formula & case & theory & remark & 0 K thermochemical threshold energy [eV] \\
\hline
gas-phase dissociative ionization e⁻ + iPr-amd → (CH3)2CHNC(CH3)NC(CH3)2 + H⁺ + 2 e⁻ & parent molecule: the neutral radical of the N,N'-diisopropylacetamidinato ligand & PBE0-D3(BJ)//ωB97X-D3(BJ) & not checked against measurements & 15.02 \\
gas-phase dissociative electron attachment e⁻ + MoO2Cl(NEtMe) → MoO2(NEtMe) + Cl⁻ & - & B2GP-PLYP-D3(BJ)//ωB97X-D3(BJ) & not checked against measurements & 1.00 \\
gas-phase dissociative ionization e⁻ + ZrCp2Me → ZrCp2⁺ + CH3 + 2 e⁻ & - & B2GP-PLYP-D3(BJ)//ωB97X-D3(BJ) & not checked against measurements & 8.12 \\
gas-phase dissociative ionization e⁻ + SnMe2I2 → SnMe2I⁺ + I + 2 e⁻ & - & ωB97M-V//ωB97X-D3(BJ) & not checked against measurements & 9.55 \\